| Compound | Symmetry | Theory | Average second-order on-site IFC of Pd atoms [N/m] | Average second-order on-site IFC of Ge atoms [N/m] | Average second-order on-site IFC of Te atoms [N/m] | Average second-order on-site IFC of S atoms [N/m] |
|---|---|---|---|---|---|---|
| Ge1 Pd1 S2 Te1 | C2/m, no. 12 | r2SCAN+rVV10 | 167 | 221 | 148 | 143 |